Within r2SCAN+rVV10, Bi4InSe7 in P-3m1 is found to have a stiffness coefficient c11 of 58.0 GPa, a stiffness coefficient c12 of 19.6 GPa, a stiffness coefficient c13 of 26.6 GPa, a stiffness coefficient c33 of 37.4 GPa, a stiffness coefficient c44 of 19.1 GPa and a stiffness coefficient c14 of 11.5 GPa.
Within DFT-r2SCAN, Y3VPt12 in P4/mmm is found to have a d_NN(Pt–Pt) of 2.73 Å, a shortest V–Pt distance of 2.73 Å and a shortest Y–Pt distance of 2.86 Å.
La2Rh2Au3 in C2/m was studied in DFT-r2SCAN, where its bulk modulus K equals 104 GPa.
In3(BF4)F2 in Cmcm was studied in r2SCAN+rVV10, where its effective electron mass in the a direction equals 0.49 m₀, its electron effective mass along [001] equals 0.66 m₀ and its electron mass parallel to the b-axis equals 3.0 m₀.
Within r2SCAN+U, Rb2UBr4Cl2 in C2/m is found to have a m_e* (DOS) of 9.7 m₀, a 300 K effective density of conduction-band states N_C of 7.6e+20 cm^-3, a separation between the lowest conduction band and the next one of the same spin of 0.00 eV, an energy separation to the opposite-spin conduction band minimum of 0.93 eV, an effective mass (holes) of 5.9 m₀ and a valence band DOS mass of 3.0 m₀.
Pb2MnNpS5 in Cmc21 was studied in DFT-r2SCAN, where its electric field gradient (EFG) V_zz at manganese nuclei equals 4.58 ×10²¹ V/m², its asymmetry parameter of the electric field gradient at Mn equals 0.65, its magnitude of the Mn quadrupole coupling constant equals 36.5 MHz and its highest Mn NQR frequency equals 10.2 MHz.
BaMoTeO5F2 in P2_1/c was studied in DFT-r2SCAN, where its average atomic basin volume of barium from Bader analysis equals 24.2 Å3, its average atomic basin volume of molybdenum from Bader analysis equals 8.8 Å3, its average atomic basin volume of tellurium from Bader analysis equals 17.2 Å3, its average atomic basin volume of oxygen from Bader analysis equals 14.9 Å3 and its average atomic basin volume of fluorine from Bader analysis equals 14.2 Å3.
Ac2NpO5 in C2/c was studied in r2SCAN+U, where its calculated minimum direct band gap equals 1.41 eV and its calculated band-gap energy (incl. SOC) equals 1.25 eV.